ordered Zn0.75Hg0.25Se (Pm)
functional: DFT (PBEsol)
formation energy from the elements: -0.53 eV atom⁻¹

PbSiSb2 (R3m)
functional: rVV10
density of states within about 0.2 eV of the Fermi energy: 0.310 states/eV per atom
average Fermi velocity: 4.685 10⁵ m/s

Ti3Pt3Ge2Si (P3m1), -0.5% biaxial strain in the (0001) plane
functional: DFT (PBE)
perpendicular strain ε⊥ along the (0001) normal: 0.381 %

BaTiO3 (Pm-3m), on the lattice of PbTiO3
functional: DFT (r2SCAN)
Hill-averaged shear modulus GH: 139.9 GPa
aggregate Young's modulus Y (VRH): 348.7 GPa
stiffness matrix element C11: 404.1 GPa
stiffness matrix element C12: 141.6 GPa
stiffness matrix element C44: 145.9 GPa
measured: unstrained BaTiO3 (P4mm): shear modulus 38 GPa (ceramic, 298 K, about 99% dense, ultrasonic); unstrained BaTiO3 (cubic, Pm-3m): Young's modulus 120 GPa (ceramic, above Tc), C11 214 GPa, C12 140 GPa, C44 119 GPa

B2 AlNi, on the lattice of AlCu
functional: DFT (PBEsol)
bulk modulus K: 114 GPa
measured: unstrained AlNi (Pm-3m): bulk modulus 166 GPa

L12 Pt3Zn (Pm-3m)
functional: PET-OMat-S (machine-learned potential)
remark: without LO-TO splitting
maximum zone-center phonon frequency (no LO-TO splitting): 183 1/cm

VWO5 (Pmc2_1)
functional: DFT (PBE)
density of states within about 0.4 eV of the Fermi energy: 0.331 states/eV per atom

BaCaCu4O4 (I-4m2)
functional: DFT (PBEsol)
hole effective mass mh* harmonically averaged over directions: 3.485 m0

Hf4CN3 (Pm-3m)
functional: DFT (PBE)
atomic volume: 11.9 Å^3/atom

ordered Ga0.8Al0.2As (Imm2)
functional: revPBE+D3(BJ)
theoretical lowest direct bandgap: 0.762 eV
measured: Ga0.8Al0.2As (alloy, F-43m): band gap 1.76 eV (film, low temperature, -400 mV bias, photocurrent onset)

beta-Sb2Te3
functional: PBE+D3(BJ)
minimum first-shell distance around Sb: 2.873 Å
first-shell Sb bond distance (max.): 3.289 Å

KYHf2O6 (Fm-3m)
functional: DFT (r2SCAN)
remark: doubtful: it includes the strain energy of another functional's geometry
formation energy from the elements: -3.39 eV atom⁻¹

LiCo2S2O2 (Cm)
functional: DFT (PBEsol)
minimum first-shell distance around S: 2.170 Å
first-shell S bond distance (max.): 2.399 Å

Ba3B2N4 (P212121)
functional: PBE0@PBE
theoretical lowest direct bandgap: 4.513 eV

ZnAg2Ge (Fm-3m)
functional: DFT (PBE)
formation energy from the elements: 0.14 eV atom⁻¹

SiO2 (C2/c), -4.5% uniaxial strain along [010], other dimensions held
functional: non-SCC DFTB (tight binding)
strain energy: 6.782 meV atom⁻¹
σ_uniaxial (tensile > 0): -3.411 GPa